compound  symmetry  case  method  result
PtAsF  P3m1  two-dimensional crystal, 1 ML  rev-vdW-DF2  calculated smallest direct gap 2.067 eV
platinum palladium silicide (PtPdSi)  C2/m  (1 0 0) face, 9.8 Å thick film  PBEsol  work function 4.81 eV